First-principles data

hybrid DFT (HSE06) gives a defect pair of N substituting for O and N substituting for O in theta-alumina (charge -1, spin 1/2, on the O site with 3 Al at a mean 1.79 Å and the O site with 3 Al at a mean 1.79 Å, about C2h symmetry, nucleus: O with 3 Al at 1.75 to 1.87 Å, 3.04 Å from the atom with the most spin, mean of 2 alike) (remark: this charge is never the stable one) a ¹⁷O principal hyperfine coupling constant (smallest in magnitude) of -0.94 MHz, a ¹⁷O A-tensor eigenvalue of intermediate magnitude of -0.96 MHz, a ¹⁷O HFC principal value A$_{ii}$ (greatest in magnitude) of -5.69 MHz and a core-polarization contribution to the ¹⁷O isotropic hyperfine coupling constant of 1.12 MHz.